Computed values

With DFT (r2SCAN), we obtain for a Ga atom (bonded to 5 O; 2.92 Å from the defect) at an O vacancy holding one H (charge -1; as H on metal; the missing O was bonded to 3 In; nearest metals In at 1.6 Å, In at 2.1 Å, In at 2.2 Å, Ga at 2.9 Å and Ga at 3.5 Å) in amorphous InGaZnO₄ quenched at 3 K/ps (remark: such values missed their lab check; a learned potential made the glass; metals trap two of the electrons, and in HSE06 such forms are almost never as stable as charge +1) a ⁷¹Ga quadrupolar coupling constant C_Q of -15.2 MHz and an EFG tensor asymmetry of 0.42.